Fe substituting for Nb in NbS (P-6m2) (12.5% Fe) was studied in HSE06, where its electronic DOS in a window of about ±0.4 eV centered on the Fermi energy equals 0.430 states/eV per atom, its spin polarisation of the electronic states near the Fermi level equals -4.84 %, its net spin magnetic moment per cell equals 3.665 Bohr magnetons and its largest local spin magnetic moment μ_spin equals 3.290 Bohr magnetons. Within OFR2, orthorhombic CrB is found to have an electronic DOS in a window of about ±0.4 eV centered on the Fermi energy of 0.673 states/eV per atom. The point defect Ag_{Fe} (next to 8 Fe) in D03 Fe3Al (substitution level 1/24) was studied in r²SCAN, where its electronic DOS in a window of about ±0.4 eV centered on the Fermi energy equals 0.762 states/eV per atom, its spin polarisation of the electronic states near the Fermi level equals -55.08 % and its largest local spin magnetic moment μ_spin equals 2.673 Bohr magnetons. ordered Zr1.875Ti0.125Co (Imm2) was studied in OFR2, where its electronic DOS in a window of about ±0.4 eV centered on the Fermi energy equals 1.128 states/eV per atom.